DFT results

formula  symmetry  case  functional  ionization energy [eV]
BiScSe$_{3}$(10$\bar{2}$)  P2$_{1}$/m  outermost layer Se, subsurface Se and Sc, from the bulk band edges  HSE  5.48
Sr3(BO3)As  P63/mmc  (0001) surface, ending in half a plane of As over Sr, from the bulk band edges  r²SCAN  5.58
half-Heusler TiNiSn  F-43m  (100) surface, ending in half a plane of Ni over TiSn, from the bulk band edges  r²SCAN  4.42
Ca$_{6}$ZrSe$_{8}$(110)  Fm$\bar{3}$m  outermost layer half a plane of Se, subsurface half a plane of Ca, half a plane of Se and Ca$_{2}$ZrSe$_{4}$, from the bulk band edges  r2SCAN+rVV10  5.15